Calculated properties

| formula | space group | system | functional | remark | result |
|---|---|---|---|---|---|
| PuRh3 | Pm-3m, No. 221 | - | r²SCAN | doubtful | electronic DOS in a window of about ±0.2 eV centered on the Fermi energy 2.516 states/eV per atom |
| Ca2HfMoO6 | Fm-3m, No. 225 | - | MN12-SX | - | calculated bandgap 0.00 eV |
| GeSe2 | P41212, No. 92 | - | r²SCAN-L | - | V/N 27.9 Å3/atom |
| Al3CoNi | P3m1, No. 156 | - | PET-OMat-S (machine-learned potential) | without LO-TO splitting | top zone-centre optical mode 373 cm⁻¹ |
| MoSe4Te2W2 | P-6m2, No. 187 | - | r²SCAN+rVV10 | - | unit-cell parameter a 3.377 angstrom; lattice constant c 20.95 angstrom; crystallographic density Dx 8.306 g/cc; average nearest-neighbor distance ⟨dNN⟩ 2.598 angstrom |
| CsKMg4Na2P4 | I4mm, No. 107 | - | TASK | doubtful | hole effective mass (harmonic mean over directions) 0.864 m_0 |
| Hf3Pb | Cmcm | - | SevenNet-0 (machine-learned potential) | doubtful | lowest zone-centre optic mode frequency (negative when imaginary) 41.93 cm⁻¹ |
| K3AsP2 | C2/c | -0.8% uniaxial strain along [100] | vdW-DF | - | strain energy 0.078 meV per atom; uniaxial stress σ (positive in tension) -0.091 GPa |